compound & symmetry & system & theory & remark & result \\
\hline
bare CoSi2(111), ending in a Si-Co-Si trilayer & - & C atom (in C2H6ClSi; bonded to 3 H and Si; one of 2 alike) of reacted SiMe2Cl2 (split into C2H6ClSi (on Co) and Cl (on Co and Si)), coverage 0.91 per nm² & RPBE ΔSCF on r2SCAN+rVV10 geometries & its lab check passed, but had no case like this; other products may be lower & BE(C 1s) relative to the Fermi edge with single-line experimental calibration 283.16 eV \\
reaction Ir(Me-amd)(CO)* → Ir(Me-amd)* + CO* on Si-terminated IrSi(011) (axes b < a < c) & - & Me-amd: N,N'-dimethylacetamidinate & RPBE//rev-vdW-DF2 & this method puts whole depositions too far uphill & reaction energy for separately adsorbed reactants and products 0.60 eV \\
amorphous indium gallium zinc oxide with an atomic ratio of In:Ga:Zn = 5:1:3 & - & In atom (bonded to 5 O; to 6 O without the defect; 2.44 Å from the defect) at an O vacancy (charge +2; the missing O was bonded to 4 In; nearest metals In at 2.2 Å, In at 2.4 Å, In at 2.4 Å, In at 2.4 Å and Zn at 3.6 Å) & LAK on r2SCAN geometries & such values missed their lab check, which had only other elements; a learned potential made the glass & quadrupole coupling constant C_Q of ¹¹⁵In -162 MHz \\
InGaZnO$_{4}$ (amorphous, quench rate = 3 K/ps) & - & O atom (neighbours Ga at 2.02 Å (which has 5 O), In at 2.12 Å (5 O), In at 2.18 Å (6 O), Zn at 2.20 Å (5 O)), defect-free, quenched sample 3, 1 eV broadening, energy scale calibrated to ZnO's measured peak & LAK with a full core hole on r2SCAN geometries & not checked against measurements; a learned potential made the glass & peak absorption cross section at the oxygen K edge (1st peak out of 3) 0.97 Mb; σ$_{abs}$ at O K-edge peak 2 of 3 0.81 Mb; peak absorption cross section σ$_{peak}$ at the oxygen K edge (3rd peak out of 3) 0.83 Mb \\
gaseous GeCl2(NEtMe) & - & name: dichloro(ethylmethylamido)germanium & binary-encounter-Bethe (BEB) theory on Hartree-Fock orbitals with an ωB97M-V threshold & not checked against measurements; its ionization threshold is unsure & electron collisional ionisation rate coefficient in a Maxwellian plasma with kT_e = 2 eV 4.4e-16 m³/s; electron collisional ionisation rate coefficient in a Maxwellian plasma with kT_e = 3 eV 3.5e-15 m³/s; electron collisional ionisation rate coefficient in a Maxwellian plasma with kT_e = 5 eV 2.4e-14 m³/s; electron collisional ionisation rate coefficient in a Maxwellian plasma with kT_e = 10 eV 1.3e-13 m³/s \\
diamond cubic Si & - & substitutional platinum dopant, charge +1, 1 unpaired electron, no free-carrier scattering & PBEsol (partly with r2SCAN force constants) + T-matrix and Boltzmann transport & the same calculation in r2SCAN missed its lab check on dopants that give free carriers; leaves out scattering by the defect's spin or reorientation; rough, as it's largely extrapolated to long waves; rough, as its electronic state depends on the k-points & κ$_{L}$ at 300 K with 1 × 10²¹ defects/cm³ 10.3 W/(m K) \\
gas-phase dissociative electron attachment e⁻ + SiH(NsBu2) → SiH⁻ + NsBu2 & - & - & B2GP-PLYP-D3(BJ)//ωB97X-D3(BJ) & not checked against measurements & E$_{th}$ (thermochemical, 0 K) 2.84 eV \\
α-Al2O3 & R-3c & interstitial Be, in the lowest form on its migration path & DFT-PBEsol & not checked against measurements & P$_{min}$ (q = +2, E$_{F}$ at VBM), lowest principal value of the elastic dipole tensor P$_{ij}$ (P > 0 for expansion) -3.4 eV; median eigenvalue of P$_{ij}$ for q = +2 and E$_{F}$ = E$_{v}$ (positive = lattice expansion) -3.4 eV; P$_{max}$(q = +2, E$_{F}$ = E$_{VBM}$), largest eigenvalue of the elastic dipole tensor (positive = expansion) 26.5 eV \\
cyclo-[C(CH$_{2}$CH$_{3}$)CH$_{2}$CH$_{2}$CHCH] on Si-terminated NiSi$_{2}$(111) & - & - & RPBE//rev-vdW-DF2 & the same calculation in rev-vdW-DF2 missed its lab check & ΔE$_{form}$ (ref. CH$_{4}$(g) and H$_{2}$(g)) 7.07 eV \\
methylated amorphous SiO2 (a model of SiOCH), with 2.8 Si-CH3 and 1.4 OH per nm², carrying the product of O-H* + Ru(cymene)(chd) → O-Ru(cymene)(chd·H)* & - & reaction Ru(cymene)(chd·H)* + H2 → RuH(cymene)(chd·H)* + H* (with that H on an atom that held the fragment), 1.45 nm² cell & HSE06-D3(BJ)//r2SCAN+rVV10 & not checked against measurements; a lower path may exist; one patch of a glass that a learned potential made; the slab may have a lower form & E$_{TS}$ − E$_{IS}$, with the adsorbed state as initial state (IS) 1.01 eV; saddle-point energy relative to the isolated reactants 0.91 eV \\
surface reaction Si(CH$_{3}$)(OC(CH$_{3}$)(CHC(CH$_{3}$)(O)))(ads) → SiOC(CH$_{3}$)(CHC(CH$_{3}$)(O))(ads) + CH$_{3}$(ads) on Ru(0001) & - & - & optB88-vdW//rev-vdW-DF2 & the same calculation in rev-vdW-DF2 missed its lab check & activation barrier relative to the adsorbed reactant 1.47 eV \\
the reaction MoH2(cyclo[CCHCHCHCH])(Cp)* → MoH2(Cp)* + cyclo[CCHCHCHCH]* on Si-terminated Mo3Si(110) & - & - & r2SCAN+rVV10//rev-vdW-DF2 & this method puts whole depositions too far uphill & reaction energy for separately adsorbed reactants and products -0.05 eV \\
P + Ca system (two neutral atoms in free space) & - & lowest electronic state found, relative to the separate atoms & scalar-relativistic r2SCAN & not checked against measurements & pair potential V(r) at r = 0.15 Å 10544.1 eV; pair potential V(r) at r = 0.2 Å 6046.7 eV; pair potential V(r) at r = 0.25 Å 3832.4 eV; pair potential V(r) at r = 0.3 Å 2642.4 eV; pair potential V(r) at r = 0.35 Å 1843.2 eV; pair potential V(r) at r = 0.4 Å 1301.1 eV \\
a-GaZnO (Ga:Zn = 1:1) & - & O atom (bonded to 1 Ga and 3 Zn; 3.73 Å from the defect) at interstitial H (charge -1; as H on metal; nearest metals Zn at 1.7 Å, Zn at 1.8 Å, Ga at 2.5 Å, Zn at 3.1 Å and Ga at 3.3 Å) & LAK on r2SCAN geometries & such values missed their lab check; a learned potential made the glass; usually not the lowest form at this charge & ¹⁷O quadrupole coupling C_Q (eQV_zz/h) 2.68 MHz \\
amorphous indium gallium zinc oxide with an atomic ratio of In:Ga:Zn = 2:3:1 & - & O atom (neighbours Ga at 1.88 Å (which has 4 O), Ga at 2.09 Å (3 O), Zn at 2.12 Å (5 O), In at 2.16 Å (4 O); 2.49 Å from the defect) at an O vacancy (charge +1; the missing O was bonded to 1 In and 2 Ga; nearest metals Ga at 1.7 Å, In at 2.1 Å, Ga at 2.3 Å, Ga at 3.2 Å and Ga at 3.7 Å) & LAK on r2SCAN geometries & a learned potential made the glass; this form is never the stable one in HSE06 & s-projected atomic spin population (PAW sphere) 0.007 electrons; p-electron spin moment of the atom within its PAW sphere 0.042 electrons \\
monoclinic HfO$_{2}$ & - & nitrogen replacing oxygen neighboring the hydrogen interstitial, charge +1, spin 1/2, on the O site with 3 Hf at a mean 2.08 Å, about C1 symmetry & PBEsol on HSE06 geometries & this charge is never the stable one & net unpaired spin on all hydrogen atoms combined 0.04 electrons; net unpaired spin on all hafnium atoms combined 0.01 electrons; net unpaired spin on all nitrogen atoms combined 0.60 electrons; net unpaired spin on all oxygen atoms combined 0.36 electrons \\
ZrSi$_{2}$ & Cmcm & - & DFT-r2SCAN & - & mean Bader charge on zirconium 1.41 e; mean Bader charge on silicon -0.71 e \\
F⁺ fragment ion production via e⁻ + RuO$_{2}$F → RuO$_{2}$ + F⁺ + 2e⁻ in the gas phase & - & - & ωB97M-V//ωB97X-D3(BJ) & not checked against measurements & E$_{th}$ (thermochemical, 0 K) 21.29 eV \\
the aqueous conversion of [MgCl(OH)(H2O)4] (octahedral, singlet) to [MgCl(OH)(H2O)3] (trigonal bipyramidal, singlet) & - & balanced by liquid water & r2SCAN-D4/SMD//B3LYP-D4 with no outer waters & not checked against measurements & ΔG°(25 °C) 5.3 kJ/mol \\
C-type Y$_{2}$O$_{3}$ & - & yttrium-site vacancy, charge -2, spin 1/2, on the Y site with 6 O at a mean 2.28 Å, about C1 symmetry, nucleus: Y with 6 O at 2.11 to 2.41 Å, 2.41 Å from the atom with the most spin & DFT-HSE06 & this charge is never the stable one & net unpaired spin inside the atomic Voronoi polyhedron -0.005 electrons; s-projected spin magnetization within the atom's PAW sphere -0.001 electrons; atomic p spin population ρ$_{p}$ (PAW sphere) -0.002 electrons; integrated d spin density inside the atomic PAW sphere -0.006 electrons; N$_{f}$↑ − N$_{f}$↓ in the atom's PAW sphere 0.001 electrons \\
amorphous In2O3 & - & O atom (bonded to 3 In; 2.69 Å from the defect) at interstitial H (charge -1; as H on metal; nearest metals In at 1.9 Å, In at 1.9 Å, In at 2.7 Å, In at 2.7 Å and In at 3.4 Å) & DFT-r2SCAN & not checked against measurements; a learned potential made the glass; usually not the lowest form at this charge; includes a lasting rearrangement of the glass; without the cell's charged background, about 0.2 eV higher per unit of positive charge; with the core hole its sign may differ & initial-state ΔBE(O 1s) vs. the O mean in the defect-free film -0.60 eV; initial-state ΔBE(O 1s) vs. the same atom without the defect -0.07 eV \\
Mg and Ti co-doped wurtzite AlN (16.7% and 16.7% of cation sites, respectively) & - & stress-free, one quasi-random Al32Mg8Ti8N48 cell, lowest unconstrained path found for polarization reversal in 48 formula units & HSE06 on r2SCAN+rVV10 geometries & not checked against measurements & ferroelectric switching barrier 63.8 meV per formula unit \\
SrMgIn$_{3}$ & I$\bar{4}$m2 & r2SCAN structure & r2SCAN with spin–orbit coupling + Boltzmann transport with a constant mean free path & the same calculation in r2SCAN missed its lab check; so anisotropic that a polycrystal's value can lie far from the mean & ordinary Hall effect (OHE) coefficient in a weak a-axis magnetic field at 295 K (negative for electrons) 0.258 ×10⁻¹⁰ m³/C; ordinary Hall resistivity per unit field ρ$_{H}$/B at 295 K for weak B along c (negative for electron-like conduction) -0.419 ×10⁻¹⁰ m³/C; direction-averaged initial slope dρ_H/dB of the ordinary Hall resistivity at 295 K (negative if electron-like) 0.032 ×10⁻¹⁰ m³/C \\
(001) surface of CuCl$_{2}$ & - & reaction Cu(NMe3)2* + 2 Cl* → Cu vacancy + CuCl2(NMe3)2(g) at a top Cu atom (originally bonded to 4 Cl), 1.67 nm² cell & rev-vdW-DF2//r2SCAN+rVV10 & not checked against measurements; a lower magnetic state may exist; a state may be metastable; its electronic state is in doubt & desorption energy (E$_{des}$) of the etch product 1.47 eV \\